Computed values

Calculations on CaPt4Ge12 (calcium platinum germanide) (space group Im-3) with a learned potential, Reuss's bound at 300 K, on a structure that the potential relaxed and DFT didn't yield a bulk modulus in the Reuss approximation at 300 K computed with a machine-learned force field of 112.8 GPa.
Calculations on ZrP2 (space group Pnma) with r2SCAN+rVV10 yield a maximum plasma energy ħω_p of 2.63 eV and a plasma frequency ratio (largest/intermediate) of 1.1.
Calculations on Y2PtSe2 (yttrium platinum selenide) (space group R-3m) with r2SCAN+rVV10 yield a static dielectric constant ε0 of 16.6.
Calculations on zinc-blende BeSe (space group F-43m) with PBEsol, Reuss's bound at 300 K yield a BR (300 K, PBEsol) of 76.5 GPa. Measurements on it find a bulk modulus of 92 GPa (zincblende).
With DFT-r2SCAN, we obtain for Mn3GeS4 (space group Pm-3m) a mean atomic volume of 17.8 Å³/atom.
With DFT-PBE, we obtain for MoH2 (molybdenum hydride) (space group P63mc) a ΔHf of 0.06 eV/atom.
Calculations on Y3Cu3Sb4 (yttrium copper antimonide) (space group I-43d) with DFT-HSE06 yield a theoretical energy gap of 0.63 eV.
Calculations on MgPtGe (magnesium platinum germanide) (space group Pnma) with DFT-r2SCAN yield a net magnetic moment μ of 0.00 μB/atom.
Calculations on LaH (space group R-3m) with r2SCAN+rVV10 yield a mean atomic volume of 22.4 Å³/atom.
With DFT-r2SCAN, we obtain for CaRhP (calcium rhodium phosphide) (space group Pnma) an ωp,min over all directions of 1.88 eV, a ħω_p (largest principal component) of 3.67 eV, an rms Fermi velocity of 3.88 10⁵ m/s, a bulk resistivity times mean free path, ρ0λ of 20.7 10⁻¹⁶ Ω m², a best-axis resistivity scaling figure of merit ρ0 × λ of 14.1 10⁻¹⁶ Ω m² and a ρ × λ (worst-case axis) of 42.3 10⁻¹⁶ Ω m².
With PBEsol, from the optical spectrum, we obtain for LiCu2Si2 (space group I4/mmm) (wavelength: 800, thickness: 10) a ħω_p (Drude) of 6.17 eV.
With DFT-HSE06, we obtain for TlGeF3 (space group Cm) a theoretical min. direct gap of 4.35 eV.